Computed values

## La2Pt8P in Amm2, +0.8% uniaxial strain along [100]
r2SCAN results
longest distance from P to its first shell of neighbours: 2.454 Å
mean transverse strain: -0.262 %

## Rb2Pt4SeS5 in Cm
evGW0@r²SCAN results
computed smallest direct gap: 2.290 eV

## MnP-type IrSi in Pnma, #62, ε = +4.5% along [010], all other strain components zero
r2SCAN results
mean distance to the nearest neighbour: 2.421 Å
shortest distance from Ir to its first shell of neighbours: 2.421 Å
longest distance from Ir to its first shell of neighbours: 2.615 Å

## bcc V, +2.25% uniaxial deformation along [111]
HSE06 results
computed band gap: 0.00 eV
experiment: unstrained V (Im-3m): band gap 0 eV (a metal, no gap)

## orthorhombic TaNb<sub>6</sub>Au intermetallic in Amm2, #38
PET-MAD-S 1.6 (machine-learned potential) results
volume: 18.0 Å³ per atom

## monoclinic ZrTi<sub>2</sub>V<sub>6</sub> intermetallic in C2/m, #12
BLYP results
density of states within about 0.2 eV of the Fermi level: 1.583 states/eV per atom

## SnSi3 in P-4m2
GFN1-xTB (tight binding) results
shear modulus (Hill average): 32.87 GPa
Young's modulus (Hill average): 86.75 GPa
elastic constant C11: 127.9 GPa
elastic constant C12: 45.14 GPa
elastic constant C13: 64.81 GPa
elastic constant C33: 116.8 GPa

## Ca2Si3O8 in C2/m
WC results
computed smallest direct gap: 4.716 eV

## tetragonal NpSn<sub>3</sub> intermetallic in P4/mmm, #123
MS1 results
density of states within about 0.4 eV of the Fermi level: 1.722 states/eV per atom
largest spin moment on one atom: 3.851 μB
experiment: NpSn3 (AuCu3 type, Pm-3m): ordered moment 0.29 μB (for Np, from Mössbauer effect, not neutrons)

## trigonal cesium sodium iron iodide Cs<sub>2</sub>NaFeI<sub>6</sub> in P-3m1, #164
r2SCAN results
formation energy: -1.28 eV per atom

## rock-salt CTa in Fm-3m, #225
LAK results
density of states within about 0.2 eV of the Fermi level: 0.292 states/eV per atom
mean Fermi velocity: 10.39 10⁵ m/s

## tetragonal TaCu<sub>2</sub>Al intermetallic in P4/mmm, #123
PET-OMat-S (machine-learned potential) results
formation energy: -0.12 eV per atom

## Ni in Fm-3m
PBEsol results
density: 9.359 g/cm³
mean distance to the nearest neighbour: 2.451 Å
lattice constant a: 3.467 Å
mean distance from the Ni site to its 12 nearest neighbours: 2.451 Å
experiment: density 8.9 g/cm³ (fcc, 298 K), a = 3.52 Å (fcc, 298 K)

## monoclinic ordered Nb<sub>0.5</sub>Ta<sub>1.5</sub>C in C2/m, #12
r2SCAN results
shortest distance from Nb to its first shell of neighbours: 2.195 Å
longest distance from Nb to its first shell of neighbours: 2.195 Å

## monoclinic Ba<sub>2</sub>Ir<sub>2</sub>Al<sub>7</sub>Ga intermetallic in P2/m, #10
r2SCAN results
density of states within about 0.4 eV of the Fermi level: 0.328 states/eV per atom

## tetragonal Co<sub>3</sub>Pd<sub>5</sub> intermetallic in P4/mmm, #123
HSE06 results
remark: doubtful: it includes the strain energy of another functional's geometry
formation energy: -0.31 eV per atom